Computed values

Task: estimate the DFT-HSE06 result for an adatom of Sb on free-standing monolayer antimonene (buckled honeycomb) (remark: such sites, shapes and spins missed their lab check).
Answer: total spin moment, charge state +1 0.0 μB, total spin moment, charge state 0 1 μB and total spin moment, charge state -1 0.0 μB

Q: What does DFT-HSE06 give for the in-layer Fe interstitial defect in free-standing ML 2H-WS2 (remark: the same atoms are lower as another defect; such sites, shapes and spins missed their lab check)?
A: The total spin moment, charge state +2 is 2 μB, the d_min(Fe–W) in charge state +2 is 2.24 Å, the Bader charge on Fe (q = +2) is 0.49 e, the total spin moment, charge state +1 is 3 μB, the d_min(Fe–W) in charge state +1 is 2.22 Å and the Bader charge on Fe (q = +1) is 0.49 e.

Task: estimate the DFT-HSE06 result for an O vacancy with added N near the interface of amorphous Al2O3 on amorphous InGaZnO4 (0.4 Å into the amorphous Al2O3 from interface 2) (remark: one site in one model).
Answer: net spin magnetic moment in charge state +4 1 μB, shortest bond length of the N atom, to O, charge state +4 1.28 Å, intrinsic atomic orbital (IAO) partial charge of N in charge state +4 0.12 e and largest local magnetic moment by Hirshfeld analysis, on N, charge state +4 0.51 μB

Q: What does r2SCAN+rVV10 give for one O2 molecule on free-standing pristine graphene (bound by physisorption)?
A: The total m_spin is 2 μB.

Q: What does DFT-HSE06 give for interstitial H near the interface of pseudomorphic Si on Si0.75Ge0.25(001) (1.3 Å into the Si from interface 1, bonded to 2 Si at charge +1, bonded to 1 Si at charge -1) (remark: one site in one model)?
A: The net spin magnetic moment in charge state +1 is 0.00 μB, the shortest bond length of the H atom, to Si, charge state +1 is 1.596 Å and the intrinsic atomic orbital (IAO) partial charge of H in charge state +1 is -0.14 e.

Q: What does DFT-HSE06 give for interstitial H near the interface of HfO2/SiO2 on Si0.5Ge0.5(001) strained to Si (6.7 Å into the Si0.5Ge0.5 from interface 1, the upper (001) face of Si0.5Ge0.5 against SiO2, bonded to 1 Ge + 1 Si at charge +1, bonded to 1 Si at charge -1) (remark: one site in one model; its depth differs with its charge)?
A: The net spin magnetic moment in charge state +1 is 0.00 μB, the shortest bond length of the H atom, to Si, charge state +1 is 1.58 Å and the intrinsic atomic orbital (IAO) partial charge of H in charge state +1 is -0.11 e.

Task: estimate the DFT-HSE06 result for Se vacancy in freestanding monolayer 1T-HfSe2 (remark: a carrier spreads over the cell; such sites, shapes and spins missed their lab check).
Answer: total spin moment, charge state +1 1 μB

Task: estimate the DFT-HSE06 result for a Si dangling bond (backed by three Si, a model of the Pb1 centre) near the interface of SiO2 on Si(001) (model 4) (0.8 Å into the Si from interface 2) (remark: one site in one model).
Answer: net spin magnetic moment in charge state 0 1 μB, distance from the Si atom to its nearest bonded neighbour, Si, charge state 0 2.373 Å, intrinsic atomic orbital (IAO) partial charge of Si in charge state 0 -0.09 e and largest local magnetic moment by Hirshfeld analysis, on Si, charge state 0 0.60 μB